With r2SCAN+D3(BJ)+SOC, we obtain for HgZn2SSe2 (P3m1) a V/N of 23.2 Å³ per atom. Calculations on NiAu₃ (No. 123) with WC yield a ΔEf of 0.04 eV/atom. Calculations on Ga₄Al₂AsSb₅ (No. 156) with SevenNet-0 (machine-learned potential) yield a bulk elastic modulus of 45 GPa. With PBEsol, we obtain for rock-salt TiC (Fm-3m) (+2% uniaxial strain along [111], other dimensions held) (remark: without LO-TO splitting) a highest-frequency Γ mode without LO–TO splitting of 535 1/cm. With r2SCAN, we obtain for Nb₂V₃Al (No. 166) (-2.4% biaxial strain parallel to (112̄0)) an out-of-plane strain ε⊥ for the (112̄0) orientation of 2.575 %. With PET-OMAD-S (machine-learned potential), we obtain for HfTiSn2C4 (P3m1) (-3% biaxial strain in the (11-20) plane) a strain-induced change in total energy of 19.30 meV/atom and an average in-plane normal stress (+ tensile, − compressive) of -6.429 GPa. With HISS, we obtain for Ru2Ir (P-6m2) an average DOS within approximately ±0.2 eV of the Fermi level of 0.585 states/eV per atom. With PBEsol, we obtain for Zr₂MoIn (No. 123) a D_calc of 8.240 g cm⁻³, an average nearest-neighbor distance of 2.909 Å, an a-axis lattice constant of 3.442 Å, a cell parameter along the c axis of 6.690 Å and a mean bond length between the Mo site and its 8 nearest neighbours of 2.863 Å.